With r2SCAN, we obtain for sodium cadmium palladium oxide (Na3Cd2PdO6) (C2/m) a shortest Pd–O distance of 2.01 Å, a shortest Cd–O distance of 2.29 Å and a shortest Na–O distance of 2.32 Å.
Calculations on Ce2TeS2 (P-3m1) with r2SCAN+rVV10 yield a shortest Ce–S distance of 2.80 Å and a shortest Ce–Te distance of 3.39 Å.
Calculations on the Mg-Ag-Sn compound MgAg5Sn (C2/c) with r2SCAN yield a shortest Mg–Ag distance of 2.75 Å, a shortest Ag–Sn distance of 2.77 Å and a minimum Ag–Ag interatomic distance of 2.82 Å.
With r2SCAN+rVV10, we obtain for Rb(NH3)2Se (C2/c) a shortest N–H distance of 1.02 Å, a shortest H–Se distance of 2.65 Å and a shortest Rb–N distance of 3.08 Å.